Computed values

compound, method, Pb root mean square displacement (1D RMSD) at 298 K [Å], Zn root mean square displacement (1D RMSD) at 298 K [Å], O root mean square displacement (1D RMSD) at 298 K [Å]
LiNbO3-type PbZnO3, r²SCAN, 0.066, 0.085, 0.083